Relaxed structures from a DFT study of N on O's site next to Y on Al's site in Al2O3 (R-3c)

They can include metastable forms and reference structures, such as a clean host or a free molecule. Learned potentials proposed many of the starting structures, and made any amorphous part.

A periodic cell (Al75NO113Y, charge +1), relaxed in HSE06:
190
Lattice="4.7529 10.9763 -4.3267 7.1293 -9.6043 -4.3267 -11.8822 -1.372 -4.3267" pbc="T T T"
O -0.734 -1.493 -11.885
O 1.643 0.112 -11.914
O -0.903 1.377 -11.926
Al -0.004 0.006 -11.058
Al -2.311 -3.992 -10.942
Al 0.04 -2.719 -10.563
Al -2.377 1.375 -10.578
Al 2.381 1.37 -10.564
O -3.805 -4.125 -9.759
O -1.652 2.857 -9.753
O -1.641 -5.342 -9.73
O 0.916 -4.113 -9.728
O -1.613 -2.831 -9.701
O 3.092 -2.849 -9.74
O -4.004 -1.272 -9.749
O 5.478 -1.266 -9.74
O 0.739 -1.245 -9.735
O -1.449 0.006 -9.745
O 3.3 0 -9.739
O -4.017 1.255 -9.74
O 0.728 1.263 -9.749
O 5.482 1.257 -9.734
O 3.108 2.857 -9.745
O -3.834 4.11 -9.736
O 0.924 4.114 -9.745
O -1.659 5.384 -9.734
Al -4.771 -5.459 -8.866
Al 0.03 -5.484 -8.871
Al 2.383 -1.362 -8.884
Al 7.121 -1.378 -8.899
Al -2.367 -1.349 -8.882
Al -4.745 2.736 -8.897
Al -0.005 2.744 -8.914
Al 4.752 2.741 -8.9
Al -2.382 6.861 -8.895
Al -4.751 -8.194 -8.378
Al 2.36 -4.095 -8.407
Al -4.744 -0.015 -8.417
Al 0.008 0.007 -8.41
Al 4.754 0.003 -8.411
Al 9.509 -0.001 -8.418
Al -2.386 4.12 -8.424
Al 2.378 4.106 -8.421
Al -4.77 8.219 -8.41
Al -2.368 -4.109 -8.349
O -0.922 -9.612 -7.572
O -3.097 -8.35 -7.579
O -0.737 -6.758 -7.599
O -3.293 -5.476 -7.555
O 1.45 -5.486 -7.567
O -5.478 -4.226 -7.576
O -0.719 -4.232 -7.563
O 3.982 -4.207 -7.562
O -3.092 -2.634 -7.566
O 1.642 -2.622 -7.571
O 6.397 -2.645 -7.581
O -5.611 -1.416 -7.583
O -0.918 -1.363 -7.569
O 3.836 -1.372 -7.58
O 8.6 -1.41 -7.57
O -3.1 -0.115 -7.576
O 1.653 -0.108 -7.572
O 6.416 -0.124 -7.577
O -5.426 1.494 -7.571
O -0.75 1.487 -7.598
O 4.032 1.488 -7.581
O 8.789 1.48 -7.575
O 1.449 2.736 -7.593
O 6.217 2.739 -7.577
O -3.288 2.754 -7.573
O -5.472 4.005 -7.566
O -0.744 4.004 -7.611
O 4.035 4.022 -7.592
O 8.78 4.002 -7.574
O -7.885 5.58 -7.559
O -3.115 5.606 -7.579
O 1.651 5.602 -7.589
O -5.686 6.848 -7.56
O -0.929 6.863 -7.575
O -3.114 8.127 -7.583
O -5.492 -6.735 -7.546
Al -0.011 5.48 -6.789
Al -7.139 -6.859 -6.729
Al -2.373 -6.86 -6.724
Al 2.365 -6.864 -6.723
Al -4.734 -2.757 -6.725
Al 0.004 -2.737 -6.724
Al 4.741 -2.735 -6.727
Al -7.026 1.407 -6.71
Al -2.385 1.371 -6.738
Al 2.378 1.367 -6.704
Al 7.142 1.367 -6.733
Al -4.751 5.486 -6.727
Al 4.758 5.497 -6.741
Al -2.373 9.6 -6.727
Al 7.125 -1.374 -6.257
Al -0.035 2.734 -6.297
Al 4.783 2.744 -6.28
Al -4.725 2.754 -6.252
Al -2.397 6.868 -6.26
Al 2.361 6.89 -6.272
Al 2.374 -9.601 -6.239
Al -4.762 -5.492 -6.236
Al 0.003 -5.485 -6.237
Al 4.693 -5.449 -6.246
Al -7.074 -1.372 -6.244
Al -2.378 -1.374 -6.246
Al 2.381 -1.359 -6.241
Al 7.121 6.839 -6.244
Al -9.438 2.748 -6.074
O -8.783 -1.469 -5.453
O 0.852 1.362 -5.463
O 3.12 2.703 -5.503
O 0.684 4.249 -5.516
O 3.105 -8.119 -5.401
O 0.917 -6.865 -5.414
O 5.654 -6.83 -5.396
O -1.647 -5.604 -5.418
O 3.083 -5.596 -5.4
O -8.787 -4.013 -5.404
O -4.027 -4.009 -5.408
O 0.723 -4.007 -5.402
O 5.469 -3.995 -5.401
O -1.462 -2.751 -5.416
O -6.203 -2.749 -5.403
O 3.29 -2.738 -5.398
O -4.016 -1.489 -5.396
O 0.716 -1.498 -5.418
O 5.49 -1.492 -5.416
O -6.366 0.116 -5.369
O -1.667 0.115 -5.412
O 3.135 0.108 -5.428
O -8.578 1.317 -5.437
O -3.828 1.377 -5.405
O 5.697 1.368 -5.422
O -6.387 2.633 -5.398
O -1.667 2.642 -5.415
O -4.044 4.236 -5.406
O 5.478 4.229 -5.408
O -1.505 5.482 -5.432
O 3.294 5.541 -5.418
O 0.723 6.73 -5.391
O 5.475 6.74 -5.394
O 3.095 8.348 -5.403
O 0.921 9.601 -5.4
O 7.85 -5.565 -5.306
Al 2.384 4.166 -4.8
Al 4.75 -8.228 -4.563
Al -2.376 -4.122 -4.577
Al 2.364 -4.111 -4.557
Al -4.728 -0.001 -4.551
Al -0.035 -0.033 -4.601
Al 4.775 -0.006 -4.585
Al -2.428 4.106 -4.567
Al 4.739 8.219 -4.559
Al -9.506 -0.026 -4.54
Al -0.137 5.478 -4.173
Al 2.376 -6.863 -4.084
Al -4.759 -2.741 -4.087
Al -0.013 -2.744 -4.081
Al 4.741 -2.739 -4.083
Al -7.103 1.349 -4.065
Al -2.373 1.384 -4.091
Al 4.768 5.473 -4.069
Y 2.295 1.542 -3.736
O -0.804 -1.278 -3.262
O -0.697 1.298 -3.255
O 1.457 5.033 -3.289
O 1.649 -5.389 -3.239
O -0.929 -4.113 -3.247
O 3.826 -4.115 -3.24
O -3.123 -2.863 -3.236
O 1.634 -2.893 -3.232
O -5.474 -1.263 -3.234
O 4.025 -1.252 -3.244
O 1.325 -0.223 -3.222
O -3.298 0.013 -3.238
O -5.477 1.259 -3.226
O 4.283 1.264 -3.207
O -3.129 2.855 -3.242
N 1.46 3.507 -3.24
O 3.864 4.116 -3.223
O -1.034 4.158 -3.247
Al -2.405 -1.372 -2.406
Al 2.379 -1.437 -2.386
Al -0.13 2.844 -2.347
Al -0.023 -0.039 -1.93
O 0.788 1.517 -1.2
O -1.65 -0.102 -1.082
O 0.907 -1.39 -1.043

A periodic cell (Al75NO113Y, net moment 1 μB), relaxed in HSE06:
190
Lattice="4.7529 10.9763 -4.3267 7.1293 -9.6043 -4.3267 -11.8822 -1.372 -4.3267" pbc="T T T"
O -0.723 -1.469 -11.9
O 1.651 0.118 -11.892
O -0.92 1.379 -11.891
Al 0.001 0.006 -11.059
Al 0.003 -2.736 -10.575
Al -2.374 1.371 -10.578
Al 2.377 1.371 -10.577
O 5.489 1.256 -9.756
O -1.658 -5.362 -9.719
O -3.838 -4.096 -9.706
O 0.917 -4.116 -9.731
O -1.645 -2.849 -9.732
O 3.087 -2.849 -9.736
O -4.006 -1.269 -9.742
O 0.725 -1.253 -9.735
O 5.489 -1.254 -9.741
O -1.453 0.004 -9.735
O 3.299 -0.006 -9.748
O -4.021 1.256 -9.74
O 0.732 1.27 -9.722
O -1.652 2.85 -9.744
O 3.102 2.857 -9.726
O -3.826 4.105 -9.738
O 0.925 4.118 -9.721
O -1.653 5.379 -9.735
Al -4.755 -5.483 -8.883
Al -0.006 -5.489 -8.894
Al -2.371 -1.374 -8.895
Al 2.373 -1.37 -8.898
Al 7.141 -1.371 -8.893
Al -4.753 2.733 -8.892
Al 4.752 2.722 -8.912
Al -0.013 2.753 -8.901
Al -2.37 6.863 -8.892
Al -4.749 -8.222 -8.397
Al -2.381 -4.116 -8.406
Al 2.367 -4.119 -8.409
Al -4.751 -0.009 -8.417
Al -0.004 -0.002 -8.42
Al 4.767 -0.025 -8.434
Al 9.516 0.006 -8.418
Al -2.396 4.117 -8.422
Al 2.378 4.116 -8.416
Al -4.749 8.242 -8.41
O -0.922 -9.597 -7.573
O -3.102 -8.343 -7.559
O -5.482 -6.748 -7.553
O -0.732 -6.749 -7.565
O -3.298 -5.484 -7.552
O 1.449 -5.49 -7.563
O -5.48 -4.231 -7.561
O -0.733 -4.23 -7.567
O 4.007 -4.229 -7.559
O -3.102 -2.633 -7.565
O 1.639 -2.638 -7.572
O 6.385 -2.616 -7.562
O -5.661 -1.384 -7.575
O -0.923 -1.37 -7.578
O 3.829 -1.386 -7.584
O 8.589 -1.366 -7.575
O -3.108 -0.118 -7.577
O 1.646 -0.126 -7.583
O 6.412 -0.117 -7.58
O -5.479 1.48 -7.576
O -0.74 1.478 -7.576
O 4.051 1.454 -7.632
O 8.788 1.483 -7.576
O -3.302 2.737 -7.576
O 6.223 2.731 -7.579
O -5.444 4.015 -7.563
O -0.755 3.997 -7.608
O 8.776 4.001 -7.574
O -7.845 5.632 -7.557
O -3.108 5.608 -7.577
O -5.665 6.876 -7.56
O -0.925 6.867 -7.572
O -3.101 8.129 -7.572
O -7.952 2.823 -7.497
O 1.471 2.757 -7.521
O 4.007 4.008 -7.516
O 1.656 5.577 -7.512
Al 2.411 1.314 -6.76
Al -7.125 -6.869 -6.729
Al -2.377 -6.858 -6.73
Al 2.37 -6.864 -6.732
Al -4.75 -2.747 -6.73
Al -0.013 -2.746 -6.736
Al 4.743 -2.746 -6.723
Al 9.502 -2.727 -6.715
Al 7.158 1.347 -6.734
Al -7.131 1.381 -6.727
Al -2.405 1.36 -6.732
Al -4.745 5.501 -6.721
Al -0.059 5.486 -6.729
Al 4.788 5.542 -6.739
Al -2.373 9.615 -6.74
Al 2.378 -9.604 -6.257
Al -7.125 -1.375 -6.252
Al -2.381 -1.374 -6.255
Al 2.365 -1.419 -6.254
Al -0.071 2.699 -6.277
Al 4.836 2.695 -6.291
Al -9.527 2.775 -6.258
Al 2.377 6.946 -6.281
Al -4.755 -5.489 -6.242
Al 0.001 -5.488 -6.249
Al 4.737 -5.483 -6.245
Al 7.129 -1.377 -6.245
Al -4.756 2.747 -6.244
Al -2.401 6.884 -6.248
Al 7.17 6.871 -6.247
O 3.269 2.343 -5.472
O 3.101 -8.123 -5.408
O 0.91 -6.865 -5.397
O 5.658 -6.857 -5.398
O -1.648 -5.604 -5.396
O 3.095 -5.607 -5.405
O 7.84 -5.594 -5.364
O -8.76 -3.992 -5.409
O -4.019 -4.012 -5.391
O 0.73 -4.004 -5.415
O 5.478 -4.007 -5.399
O 3.298 -2.769 -5.41
O -6.201 -2.744 -5.406
O -1.459 -2.74 -5.424
O -8.777 -1.478 -5.408
O -4.025 -1.487 -5.409
O 0.714 -1.486 -5.417
O 5.484 -1.496 -5.407
O 3.101 -0.001 -5.398
O -6.405 0.111 -5.408
O -1.657 0.109 -5.417
O 5.718 1.334 -5.422
O -8.59 1.379 -5.413
O -3.849 1.361 -5.413
O 0.927 1.369 -5.417
O -6.386 2.629 -5.381
O -1.696 2.614 -5.414
O -4.033 4.231 -5.402
O 0.433 4.22 -5.428
O 5.468 4.226 -5.405
O -1.529 5.541 -5.389
O 3.461 5.764 -5.445
O 0.736 6.735 -5.4
O 5.575 6.79 -5.387
O 3.115 8.394 -5.417
O 0.923 9.606 -5.415
Y 2.417 4.106 -4.834
Al 4.751 -8.229 -4.564
Al -2.36 -4.109 -4.577
Al 2.373 -4.123 -4.565
Al -9.506 0.006 -4.569
Al -4.763 -0.005 -4.571
Al -0.015 0.003 -4.566
Al 4.768 -0.022 -4.571
Al -2.392 4.12 -4.566
Al 4.766 8.247 -4.568
Al 2.38 -6.864 -4.092
Al 4.755 -2.753 -4.082
Al -4.753 -2.743 -4.091
Al 0.012 -2.728 -4.103
Al 2.406 1.255 -4.101
Al -7.128 1.377 -4.087
Al -2.394 1.372 -4.091
Al -0.063 5.506 -4.054
Al 4.821 5.55 -4.054
O -0.91 -4.088 -3.291
O 1.659 -2.859 -3.253
O -5.48 -1.262 -3.253
O -0.733 -1.259 -3.253
O -3.307 0.002 -3.25
O 1.66 -5.379 -3.249
O 3.838 -4.124 -3.241
O -3.102 -2.844 -3.248
O 4.035 -1.276 -3.234
O 1.445 -0.047 -3.246
O -0.757 1.243 -3.242
O 4.052 1.231 -3.243
O -5.484 1.257 -3.241
O -3.119 2.853 -3.245
O -0.955 4.115 -3.225
O 1.572 5.426 -3.174
N 1.658 2.731 -3.138
Al 2.384 -1.386 -2.397
Al -2.372 -1.341 -2.406
Al -0.054 2.726 -2.365
Al 0.003 -0.005 -1.924
O 0.929 -1.367 -1.078
O -1.65 -0.095 -1.085
O 0.713 1.469 -1.054

A periodic cell (Al75NO113Y, charge -1), relaxed in HSE06:
190
Lattice="4.7529 10.9763 -4.3267 7.1293 -9.6043 -4.3267 -11.8822 -1.372 -4.3267" pbc="T T T"
O -0.723 -1.465 -11.898
O 1.654 0.115 -11.883
O -0.927 1.38 -11.885
Al 0.001 0.01 -11.059
Al 0 -2.736 -10.576
Al -2.374 1.371 -10.581
Al 2.377 1.371 -10.581
O 5.49 1.259 -9.752
O -1.666 -5.375 -9.724
O -3.843 -4.089 -9.698
O 0.914 -4.117 -9.731
O -1.645 -2.85 -9.73
O 3.079 -2.844 -9.738
O -4.005 -1.269 -9.74
O 0.722 -1.253 -9.732
O 5.486 -1.249 -9.741
O -1.455 0.003 -9.733
O 3.297 -0.007 -9.743
O -4.019 1.257 -9.739
O 0.73 1.271 -9.72
O -1.655 2.851 -9.747
O 3.1 2.857 -9.725
O -3.825 4.107 -9.74
O 0.924 4.118 -9.72
O -1.654 5.382 -9.739
Al -4.752 -5.488 -8.887
Al -0.016 -5.496 -8.903
Al -2.371 -1.376 -8.893
Al 2.37 -1.367 -8.892
Al 7.139 -1.369 -8.89
Al -4.756 2.734 -8.891
Al 4.749 2.723 -8.905
Al -0.015 2.756 -8.899
Al -2.371 6.865 -8.893
Al -4.751 -8.228 -8.425
Al -2.381 -4.124 -8.413
Al 2.362 -4.12 -8.41
Al -4.754 -0.012 -8.415
Al -0.002 0.001 -8.417
Al 4.762 -0.022 -8.429
Al 9.514 0.008 -8.416
Al -2.399 4.118 -8.427
Al 2.377 4.114 -8.411
Al -4.752 8.247 -8.411
O -0.918 -9.602 -7.562
O -3.103 -8.343 -7.557
O -5.483 -6.75 -7.555
O -0.726 -6.746 -7.555
O 1.448 -5.489 -7.562
O -5.481 -4.232 -7.559
O -0.734 -4.23 -7.568
O 3.997 -4.226 -7.558
O -3.098 -2.635 -7.563
O 1.636 -2.638 -7.57
O 6.379 -2.61 -7.563
O -5.654 -1.39 -7.574
O -0.922 -1.37 -7.576
O 3.827 -1.386 -7.583
O 8.588 -1.357 -7.57
O -3.108 -0.119 -7.575
O 1.646 -0.127 -7.582
O 6.409 -0.114 -7.579
O -5.475 1.479 -7.574
O -0.747 1.481 -7.581
O 4.048 1.454 -7.63
O 8.785 1.485 -7.575
O -3.303 2.738 -7.576
O 6.223 2.731 -7.578
O -5.445 4.017 -7.568
O -0.763 4.001 -7.622
O 8.773 4.003 -7.575
O -7.841 5.638 -7.556
O -3.112 5.611 -7.581
O -5.665 6.879 -7.559
O -0.929 6.871 -7.578
O -3.103 8.131 -7.571
O -3.298 -5.483 -7.547
O -7.929 2.826 -7.495
O 1.47 2.759 -7.516
O 4.012 4.009 -7.526
O 1.655 5.584 -7.521
Al -7.123 -6.87 -6.733
Al -2.378 -6.861 -6.731
Al 2.372 -6.861 -6.732
Al -4.747 -2.749 -6.73
Al -0.013 -2.749 -6.734
Al 4.739 -2.748 -6.723
Al 9.501 -2.738 -6.716
Al 2.409 1.306 -6.72
Al 7.156 1.349 -6.731
Al -7.133 1.385 -6.72
Al -2.405 1.361 -6.73
Al -4.749 5.5 -6.724
Al -0.067 5.492 -6.736
Al 4.783 5.539 -6.73
Al -2.372 9.616 -6.735
Al 2.379 -9.602 -6.255
Al -0.001 -5.491 -6.252
Al -7.118 -1.371 -6.251
Al -2.378 -1.374 -6.253
Al -9.538 2.709 -6.297
Al -0.071 2.7 -6.272
Al 4.832 2.699 -6.287
Al 2.379 6.935 -6.269
Al -4.755 -5.49 -6.246
Al 4.754 -5.494 -6.248
Al 2.365 -1.413 -6.246
Al 7.126 -1.376 -6.243
Al -4.755 2.748 -6.245
Al -2.41 6.89 -6.249
Al 7.168 6.872 -6.249
O 3.286 2.341 -5.47
O 0.401 4.246 -5.461
O 3.102 -8.122 -5.407
O 0.912 -6.865 -5.396
O 5.665 -6.862 -5.407
O -1.648 -5.604 -5.396
O 3.1 -5.608 -5.405
O 7.839 -5.59 -5.358
O -8.759 -3.99 -5.41
O -4.02 -4.012 -5.392
O 0.73 -4.007 -5.415
O 5.476 -4.004 -5.399
O 3.296 -2.769 -5.408
O -6.199 -2.743 -5.405
O -1.461 -2.743 -5.423
O -8.775 -1.477 -5.406
O -4.02 -1.488 -5.405
O 0.711 -1.492 -5.415
O 5.478 -1.491 -5.404
O 3.091 0.001 -5.389
O -6.389 0.105 -5.402
O -1.656 0.108 -5.416
O 5.722 1.335 -5.421
O -8.545 1.382 -5.366
O -3.846 1.361 -5.413
O 0.915 1.357 -5.44
O -6.371 2.632 -5.374
O -1.699 2.616 -5.415
O -4.033 4.234 -5.405
O 5.479 4.227 -5.413
O -1.546 5.556 -5.391
O 3.462 5.758 -5.437
O 0.727 6.748 -5.41
O 5.578 6.793 -5.388
O 3.113 8.393 -5.414
O 0.921 9.609 -5.413
Y 2.365 4.07 -4.818
Al 4.758 -8.223 -4.57
Al -2.361 -4.113 -4.571
Al 2.374 -4.125 -4.567
Al -9.507 0.017 -4.581
Al -4.757 -0.003 -4.568
Al -0.003 0.009 -4.566
Al 4.746 -0.011 -4.57
Al -2.39 4.129 -4.565
Al 4.766 8.243 -4.567
Al 2.379 -6.864 -4.093
Al -4.75 -2.741 -4.091
Al 0.01 -2.727 -4.099
Al 4.757 -2.749 -4.083
Al -7.128 1.374 -4.083
Al -2.385 1.375 -4.087
Al -0.059 5.507 -4.053
Al 4.804 5.541 -4.058
Al 2.38 1.332 -4.003
O -0.909 -4.089 -3.289
O 1.66 -2.86 -3.253
O -0.735 -1.262 -3.251
O 1.659 -5.378 -3.25
O 3.838 -4.123 -3.242
O -3.101 -2.844 -3.246
O -5.477 -1.263 -3.249
O 4.036 -1.278 -3.231
O 1.44 -0.053 -3.241
O -3.304 0.003 -3.249
O -0.751 1.242 -3.245
O 4.074 1.225 -3.232
O -5.482 1.257 -3.236
N 1.677 2.795 -3.177
O -3.122 2.851 -3.248
O -0.973 4.13 -3.231
O 1.565 5.467 -3.183
Al 2.383 -1.383 -2.399
Al -2.37 -1.344 -2.404
Al 0.032 2.74 -2.432
Al 0.005 0.007 -1.918
O 0.928 -1.369 -1.075
O -1.654 -0.098 -1.084
O 0.699 1.45 -1.018

A periodic cell (Al75NO113Y, charge +1), relaxed in DD-r2SCAN (32.2% exact exchange):
190
Lattice="4.7188 10.8976 -4.2966 7.0782 -9.5354 -4.2966 -11.797 -1.3622 -4.2966" pbc="T T T"
O -0.73 -1.483 -11.804
O 1.63 0.11 -11.834
O -0.896 1.366 -11.844
Al -0.004 0.004 -10.981
Al -2.3 -3.972 -10.872
Al 0.036 -2.702 -10.491
Al -2.36 1.364 -10.506
Al 2.362 1.359 -10.492
O -1.629 -5.306 -9.662
O -3.781 -4.097 -9.692
O 0.907 -4.084 -9.662
O 3.069 -2.828 -9.673
O -3.975 -1.264 -9.683
O 5.437 -1.258 -9.674
O 0.733 -1.238 -9.669
O -1.44 0.005 -9.678
O 3.274 -0.001 -9.673
O -3.987 1.246 -9.673
O 5.441 1.248 -9.667
O 0.722 1.254 -9.682
O -1.64 2.835 -9.685
O 3.085 2.834 -9.679
O -3.808 4.08 -9.669
O 0.915 4.083 -9.678
O -1.647 5.345 -9.667
O -1.605 -2.814 -9.637
Al -0.006 2.723 -8.85
Al -4.739 -5.42 -8.804
Al 0.028 -5.445 -8.81
Al 2.364 -1.354 -8.822
Al 7.069 -1.368 -8.838
Al -2.351 -1.341 -8.822
Al -4.711 2.715 -8.835
Al 4.716 2.721 -8.838
Al -2.365 6.811 -8.833
Al 2.342 -4.067 -8.351
Al -4.709 -0.016 -8.36
Al 0.008 0.006 -8.353
Al 4.718 0.003 -8.353
Al 9.44 -0.002 -8.361
Al -2.369 4.09 -8.367
Al 2.36 4.076 -8.364
Al -4.737 8.159 -8.354
Al -4.718 -8.136 -8.321
Al -2.352 -4.08 -8.296
O -0.739 3.976 -7.558
O -0.916 -9.544 -7.522
O -3.076 -8.291 -7.528
O -5.454 -6.688 -7.494
O -0.734 -6.712 -7.548
O -3.269 -5.438 -7.504
O 1.44 -5.448 -7.516
O -5.441 -4.196 -7.523
O -0.715 -4.202 -7.512
O 3.952 -4.177 -7.51
O -3.07 -2.617 -7.515
O 1.629 -2.605 -7.52
O 6.349 -2.626 -7.529
O -5.568 -1.408 -7.532
O -0.912 -1.355 -7.518
O 3.808 -1.363 -7.528
O 8.538 -1.401 -7.52
O -3.078 -0.115 -7.524
O 1.64 -0.107 -7.52
O 6.368 -0.123 -7.526
O -5.386 1.482 -7.519
O -0.745 1.475 -7.546
O 4.001 1.476 -7.528
O 8.725 1.468 -7.523
O -3.263 2.734 -7.521
O 1.439 2.716 -7.539
O 6.172 2.719 -7.525
O -5.434 3.976 -7.514
O 4.005 3.992 -7.539
O 8.716 3.973 -7.522
O -7.83 5.538 -7.508
O -3.093 5.564 -7.527
O 1.638 5.561 -7.536
O -5.645 6.798 -7.509
O -0.923 6.814 -7.523
O -3.094 8.07 -7.532
Al -7.088 -6.811 -6.681
Al -2.358 -6.812 -6.677
Al 2.348 -6.816 -6.676
Al -4.699 -2.739 -6.679
Al 0.003 -2.719 -6.678
Al 4.706 -2.715 -6.681
Al -6.973 1.396 -6.664
Al -2.368 1.36 -6.692
Al 2.36 1.356 -6.652
Al 7.09 1.356 -6.686
Al -4.718 5.446 -6.681
Al -0.012 5.441 -6.741
Al 4.723 5.457 -6.695
Al -2.357 9.531 -6.681
Al -0.034 2.715 -6.253
Al 2.355 -9.532 -6.198
Al -4.728 -5.454 -6.194
Al 0.002 -5.447 -6.195
Al 4.658 -5.41 -6.204
Al -7.022 -1.364 -6.203
Al -2.362 -1.365 -6.205
Al 7.073 -1.365 -6.215
Al 2.362 -1.35 -6.199
Al -4.691 2.734 -6.211
Al 4.747 2.723 -6.236
Al -2.381 6.818 -6.219
Al 2.343 6.84 -6.231
Al 7.069 6.789 -6.203
Al -9.373 2.73 -6.032
O 3.097 2.683 -5.462
O 0.68 4.221 -5.477
O 3.082 -8.062 -5.365
O 0.908 -6.817 -5.377
O 5.612 -6.782 -5.358
O -1.636 -5.564 -5.381
O 3.06 -5.556 -5.363
O -8.725 -3.985 -5.368
O -3.999 -3.982 -5.371
O 0.717 -3.98 -5.366
O 5.429 -3.968 -5.364
O -6.159 -2.73 -5.366
O -1.454 -2.733 -5.38
O 3.264 -2.719 -5.362
O -8.721 -1.456 -5.42
O -3.987 -1.479 -5.36
O 0.709 -1.489 -5.382
O 5.45 -1.482 -5.379
O -1.656 0.113 -5.376
O 3.113 0.105 -5.389
O -8.519 1.305 -5.406
O -3.802 1.367 -5.368
O 0.844 1.353 -5.423
O 5.656 1.357 -5.386
O -6.342 2.614 -5.361
O -1.654 2.624 -5.378
O -4.015 4.205 -5.369
O 5.439 4.197 -5.371
O -1.495 5.443 -5.395
O 3.27 5.501 -5.381
O 0.717 6.683 -5.355
O 5.436 6.692 -5.358
O 3.072 8.287 -5.366
O 0.912 9.532 -5.364
O 7.792 -5.525 -5.269
O -6.32 0.114 -5.333
Al 2.368 4.137 -4.765
Al -0.035 -0.034 -4.57
Al 4.741 -0.006 -4.554
Al 4.714 -8.171 -4.531
Al -2.36 -4.093 -4.545
Al 2.346 -4.083 -4.526
Al -9.439 -0.026 -4.508
Al -4.694 -0.002 -4.52
Al -2.411 4.077 -4.536
Al 4.704 8.159 -4.528
Al 2.358 -6.815 -4.057
Al -4.726 -2.722 -4.06
Al -0.014 -2.725 -4.055
Al 4.706 -2.72 -4.056
Al -2.356 1.374 -4.064
Al -0.134 5.44 -4.144
Al -7.052 1.338 -4.039
Al 4.734 5.434 -4.044
Y 2.278 1.529 -3.693
O 1.448 5.007 -3.26
O 1.636 -5.352 -3.217
O -0.923 -4.084 -3.226
O 3.798 -4.086 -3.218
O 1.621 -2.875 -3.21
O -3.102 -2.843 -3.215
O -5.436 -1.255 -3.212
O -0.802 -1.271 -3.241
O 3.995 -1.244 -3.222
O 1.312 -0.231 -3.203
O -3.274 0.013 -3.216
O -5.438 1.25 -3.204
O -0.691 1.29 -3.234
O 4.261 1.255 -3.188
O -3.107 2.833 -3.22
N 1.447 3.49 -3.219
O -1.027 4.13 -3.225
O 3.837 4.086 -3.202
Al -2.39 -1.363 -2.39
Al 2.361 -1.43 -2.37
Al -0.132 2.826 -2.33
Al -0.025 -0.042 -1.919
O 0.786 1.505 -1.198
O -1.639 -0.101 -1.076
O 0.899 -1.381 -1.037
